DFT results

Crystal; Space group; Method; Bulk modulus B [GPa]
InAl3S4; P2/m, monoclinic; r2SCAN+rVV10; 30
Ni2Se3; P-31c, trigonal; r2SCAN+rVV10; 76
NdRuGe; P4/nmm, tetragonal; r2SCAN meta-GGA; 87
Mg3InTi12N12S6; P-31m, trigonal; r2SCAN meta-GGA; 67